Simulation summary

With DFT-r2SCAN, we obtain for monoclinic TiTaSi4 (space group P21/m) a mass per unit volume of 6.503 g/cc, an average distance from each atom to its closest neighbor of 2.498 Å, an a-axis lattice constant of 7.080 Å, a b-axis length of 3.574 Å, a lattice parameter c of 7.109 Å and a conventional unit cell angle β of 104.4 °.
Calculations on orthorhombic ordered Cd0.8Hg0.2Te0.6Se0.4 (space group Imm2) with DFT-r2SCAN yield a mass per unit volume of 6.048 g/cc, an average distance from each atom to its closest neighbor of 2.718 Å, an a-axis lattice constant of 4.534 Å, a b-axis length of 22.62 Å, a lattice parameter c of 6.376 Å and a mean interatomic distance between tellurium and its 4 nearest neighbouring atoms of 2.828 Å.
With DFT-PBEsol, we obtain for orthorhombic Ti2ZrNbGe2Si6 (space group C222) a mass per unit volume of 5.492 g/cc, an average distance from each atom to its closest neighbor of 2.581 Å, an a-axis lattice constant of 4.898 Å, a b-axis length of 8.697 Å, a lattice parameter c of 8.426 Å and a mean interatomic distance between niobium and its 10 nearest neighbouring atoms of 2.713 Å.
With DFT-PBE, we obtain for tetragonal Pt12GaGeSn2 (space group I4/mmm) a mass per unit volume of 17.55 g/cc, an average distance from each atom to its closest neighbor of 2.796 Å, an a-axis lattice constant of 5.676 Å, a lattice parameter c of 15.98 Å, a mean interatomic distance between gallium and its 12 nearest neighbouring atoms of 2.799 Å and a mean interatomic distance between germanium and its 12 nearest neighbouring atoms of 2.807 Å.